Simulation summary

InAuP2 (space group R3m) by PW91 => electronic DOS in a window of about ±0.2 eV centered on the Fermi energy 0.542 states/eV per atom, mean Fermi speed 6.175 10⁵ m/s
NiCu7In4 (space group P-3m1), under 8 GPa by GGA-PBEsol => electronic DOS in a window of about ±0.4 eV centered on the Fermi energy 0.251 states/eV per atom
SnMgS2 (space group P4/mmm) by rVV10 => crystallographic density Dx 3.865 g/cc, average nearest-neighbor distance 2.810 Å, a-axis lattice constant 3.980 Å, c-axis lattice parameter 5.619 Å, mean bond length between the Mg site and its 3 nearest neighbours 2.811 Å
Al3P2As (space group Cc) by GGA-PBEsol => formation enthalpy -0.53 eV atom⁻¹
Mo2STe3 (space group Imm2), under biaxial strain of +1% in the (010) plane, other dimensions fixed by optB88-vdW (remark: doubtful: the gap is so narrow that the bands may be inverted) => electron band mass 0.66 m₀
Bi2MnFeO6 (space group R3), biaxially strained by +1% in the (0001) plane by GGA-PBEsol => strain perpendicular to the (0001) plane -1.275 %
Cr2MnSb3 (space group P-3m1), biaxially strained by -1% in the (0001) plane by GGA-PBEsol => a-axis lattice constant 3.925 Å, c-axis lattice parameter 16.95 Å, crystallographic density Dx 7.698 g/cc, average nearest-neighbor distance 2.666 Å, shortest Sb–X distance (X in the first shell) 2.652 Å, longest Sb bond length in the first coordination shell 2.686 Å
LiCo2Tl (space group P63/mmc) by SevenNet-l3i5 (machine-learned potential) => volume 14.8 Å³/atom
Sr2ZrSnO6 (space group P4/mmm), under 9 GPa by GGA-PBE => relative volume variation -5.253 %
AlB2N3 (space group P-6m2) by LDA (remark: doubtful: it includes the strain energy of another functional's geometry) => formation enthalpy -0.82 eV atom⁻¹
CuAu-I ordered InGaAs2, biaxially strained by -0.75% in the (001) plane by revPBE => energy difference ΔE with respect to the unstrained lattice 0.888 meV per atom, direction-averaged in-plane stress σip (positive for tension) -0.629 GPa
YBiAl2O6 (space group R32) by MACE-MPA-0 (machine-learned potential) => volume 10.8 Å³/atom
hexagonal WO3 (space group P6/mmm) by GGA-PBEsol => formation enthalpy -2.14 eV atom⁻¹ [experiment: WO3 (monoclinic, P21/c): formation enthalpy -842.7 kJ/mol (298 K)]
In4AlSb5 (space group Imm2), +2.25% shear, axes [100] and [001] by GGA-PBEsol => average nearest-neighbor distance 2.755 Å, shortest Al–X distance (X in the first shell) 2.674 Å, longest Al bond length in the first coordination shell 2.724 Å
Na2NbAsO6 (space group R32) by GGA-PBE => formation enthalpy -1.55 eV atom⁻¹
InGa2P3 (space group P63mc) by GGA-PBE => crystallographic density Dx 4.239 g/cc, average nearest-neighbor distance 2.416 Å, a-axis lattice constant 3.985 Å, c-axis lattice parameter 19.77 Å, mean bond length between the P site and its 4 nearest neighbours 2.453 Å